Formula, Symmetry, System, Method, Formation energy [eV per atom]
Hf₀.₇₅Ti₀.₂₅P₂, Pnma, random substitutional alloy, DFT-r2SCAN, -0.96